First-principles data

Na2FeO3 (C2, No. 5); r²SCAN; formation energy -1.7 eV per atom
Ti3Bi (Pm-3m, No. 221), spin-unpolarized; r2SCAN+rVV10; formation energy -0.1 eV per atom
MgOsSi (P4/nmm); PBE; formation energy -0.3 eV per atom
Cs2CoMnO4 (I-4); r²SCAN; formation energy -1.7 eV per atom
Ba4NI4F (Pban, No. 50); r2SCAN+rVV10; formation energy -2.2 eV per atom
LiBaCl3 (Cmcm, No. 63); r2SCAN+rVV10; formation energy -2.6 eV per atom
Ca2MgMo3O8 (C2/m, No. 12); r2SCAN+U; formation energy -2.5 eV per atom
Hg3O2I (P-1, No. 2); r2SCAN+D4; formation energy -0.4 eV per atom
K2AgAuI6 (C2/m, No. 12); r2SCAN+rVV10; formation energy -0.8 eV per atom
Cs3LiVS5 (C2/m, No. 12); PBE; formation energy -1.2 eV per atom
pseudowollastonite-type SrGeO3; r²SCAN; formation energy -2.5 eV per atom
Sm3Y3MoTe2 (P-62m, No. 189); r²SCAN; formation energy -0.7 eV per atom
RbV2Se4 (Pnnm, No. 58); r2SCAN+rVV10; formation energy -1.0 eV per atom
Ca8Ge (Fm-3m); PBE; formation energy -0.1 eV per atom
K2Zn3(SeO3)4 (C2/c); r2SCAN+rVV10; formation energy -1.4 eV per atom
NaMnF4 (P2_1/c, No. 14); r²SCAN; formation energy -3.0 eV per atom
PbBiTe4 (P-3m1, No. 164); r2SCAN+rVV10; formation energy -0.2 eV per atom
Mg2Zr3 (I4/mmm); r²SCAN; formation energy 0.0 eV per atom
Ag2CuV2F14 (P2_1, No. 4); r2SCAN+U+rVV10; formation energy -2.3 eV per atom
Sc2NiSb2 (I-42d, No. 122); PBE; formation energy -0.9 eV per atom
CdPoO3 (Cc, No. 9); r2SCAN+rVV10; formation energy -1.2 eV per atom
ScV2B4 (Immm, No. 71); r²SCAN; formation energy -0.8 eV per atom
BaAu8As (Immm, No. 71); r²SCAN; formation energy -0.3 eV per atom
Mg2Cd2TeS3 (Pmc2_1, No. 26); r2SCAN+rVV10; formation energy -1.1 eV per atom